First-principles data

Q: What does DFT (PBE) give for the (101̄0) face of NiAs-type PtSb (11.0 Å thick film)?
A: The average distance from each atom to its closest neighbor is 2.748 Å, the film thickness t from the outermost nuclear positions is 9.386 Å and the shortest interatomic contact is 2.726 Å.

Task: estimate the DFT (PBEsol) result for the (110) face of face-centered cubic Ti (22.9 Å thick film).
Answer: average distance from each atom to its closest neighbor 2.819 Å, film thickness t from the outermost nuclear positions 21.24 Å and shortest interatomic contact 2.731 Å

Task: estimate the DFT (PBE) result for the (110) surface of gamma-TiAl (P4/mmm) (16.0 Å film).
Answer: average distance from each atom to its closest neighbor 2.804 Å, film thickness t from the outermost nuclear positions 13.93 Å and shortest interatomic contact 2.786 Å

Q: What does DFT (PBE) give for the (100) face of Ga₄AlP₅ (Imm2, No. 44) (7.8 Å thick film)?
A: The average distance from each atom to its closest neighbor is 2.354 Å, the film thickness t from the outermost nuclear positions is 6.278 Å and the shortest interatomic contact is 2.341 Å.

Task: estimate the DFT-LDA result for the (112̄0) face of SrLaGe₄ (P6/mmm, No. 191) (6.6 Å thick film).
Answer: average distance from each atom to its closest neighbor 2.753 Å, film thickness t from the outermost nuclear positions 4.439 Å and shortest interatomic contact 2.503 Å

Q: What does r2SCAN meta-GGA give for the (110) face of Ba₂YNbO₆ (Fm3̄m, No. 225) (6.0 Å thick film)?
A: The average distance from each atom to its closest neighbor is 2.112 Å, the film thickness t from the outermost nuclear positions is 5.139 Å and the shortest interatomic contact is 1.828 Å.

Task: estimate the DFT (PBE) result for the (010) surface of InGa4As3Sb2 (Imm2) (4.3 Å film).
Answer: average distance from each atom to its closest neighbor 2.519 Å, film thickness t from the outermost nuclear positions 3.962 Å and shortest interatomic contact 2.423 Å

Task: estimate the DFT (PBEsol) result for the (101̄0) face of Hf₂CO (R3̄m, No. 166) (4.7 Å thick film).
Answer: average distance from each atom to its closest neighbor 2.116 Å, film thickness t from the outermost nuclear positions 4.410 Å and shortest interatomic contact 1.976 Å

Task: estimate the DFT (PBEsol) result for the (010) face of ZrTiSi₂ (Pmc2₁, No. 26) (10.3 Å thick film).
Answer: average distance from each atom to its closest neighbor 2.507 Å, film thickness t from the outermost nuclear positions 9.261 Å and shortest interatomic contact 2.375 Å

Q: What does PBE+D3(BJ) give for a sheet of TaSe2 (P63/mmc) (2 layers)?
A: The average distance from each atom to its closest neighbor is 2.597 Å, the thickness between the outermost atoms is 9.729 Å and the average spacing between neighboring layers is 6.359 Å.

Q: What does DFT (PBEsol) give for the (100) surface of CdHfAs2O8 (I-4m2) (3.4 Å film)?
A: The average distance from each atom to its closest neighbor is 1.802 Å, the film thickness t from the outermost nuclear positions is 2.727 Å and the shortest interatomic contact is 1.687 Å.

Task: estimate the DFT-LDA result for the (100) face of CsPbBr₃ (I4/mcm, No. 140) (15.9 Å thick film).
Answer: average distance from each atom to its closest neighbor 2.995 Å, film thickness t from the outermost nuclear positions 14.38 Å and shortest interatomic contact 2.762 Å

Q: What does DFT (PBEsol) give for the (100) face of MgCd₄Se₅ (I4̄m2, No. 119) (4.3 Å thick film)?
A: The average distance from each atom to its closest neighbor is 2.548 Å, the film thickness t from the outermost nuclear positions is 2.667 Å and the shortest interatomic contact is 2.504 Å.

Task: estimate the DFT (PBE) result for the (112̄0) face of rhombohedral LiNbO₃ (R3c, No. 161) (10.4 Å thick film).
Answer: average distance from each atom to its closest neighbor 1.883 Å, film thickness t from the outermost nuclear positions 9.789 Å and shortest interatomic contact 1.776 Å

Task: estimate the r2SCAN meta-GGA result for the (110) surface of HfTiN2 (P4/mmm) (8.8 Å film).
Answer: average distance from each atom to its closest neighbor 2.095 Å, film thickness t from the outermost nuclear positions 6.691 Å and shortest interatomic contact 1.965 Å

Q: What does r2SCAN meta-GGA give for the (010) face of Ta₂WMoSi₈ (Cmm2, No. 35) (8.0 Å thick film)?
A: The average distance from each atom to its closest neighbor is 2.521 Å, the film thickness t from the outermost nuclear positions is 6.386 Å and the shortest interatomic contact is 2.500 Å.

Task: estimate the DFT (PBEsol) result for the (010) surface of AlTaO4 (Pbcn) (16.9 Å film).
Answer: average distance from each atom to its closest neighbor 1.854 Å, film thickness t from the outermost nuclear positions 15.70 Å and shortest interatomic contact 1.770 Å

Q: What does DFT (PBE) give for the (101̄0) face of MoN (P6₃/mmc, No. 194) (5.0 Å thick film)?
A: The average distance from each atom to its closest neighbor is 2.078 Å, the film thickness t from the outermost nuclear positions is 3.873 Å and the shortest interatomic contact is 2.063 Å.

Q: What does DFT (PBEsol) give for the (112̄0) face of CdSnPAs (R3m, No. 160) (8.5 Å thick film)?
A: The average distance from each atom to its closest neighbor is 2.547 Å, the film thickness t from the outermost nuclear positions is 7.558 Å and the shortest interatomic contact is 2.515 Å.

Task: estimate the r2SCAN+D3(BJ) result for a 2D sheet of α-SnO (P4/nmm, No. 129) (2-layer).
Answer: average distance from each atom to its closest neighbor 2.222 Å, thickness between the outermost atoms 7.198 Å and average spacing between neighboring layers 4.861 Å

Task: estimate the DFT (PBE) result for the (110) face of NaAgO (F4̄3m, No. 216) (6.0 Å thick film).
Answer: average distance from each atom to its closest neighbor 2.166 Å, film thickness t from the outermost nuclear positions 4.661 Å and shortest interatomic contact 2.059 Å

Task: estimate the r2SCAN meta-GGA result for the (100) face of trirutile MgSb₂O₆ (4.7 Å thick film).
Answer: average distance from each atom to its closest neighbor 1.926 Å, film thickness t from the outermost nuclear positions 4.452 Å and shortest interatomic contact 1.859 Å

Q: What does PBE+D3(BJ) give for a 2D sheet of PbSnI₄ (P2/m, No. 10) (1L nanosheet)?
A: The average distance from each atom to its closest neighbor is 3.203 Å, the thickness between the outermost atoms is 3.814 Å, the lattice constant a is 4.502 Å and the b is 7.798 Å.

Q: What does r2SCAN meta-GGA give for the (010) face of AlGa₂As₃ (Cmc2₁, No. 36) (6.9 Å thick film)?
A: The average distance from each atom to its closest neighbor is 2.401 Å, the film thickness t from the outermost nuclear positions is 5.154 Å and the shortest interatomic contact is 2.357 Å.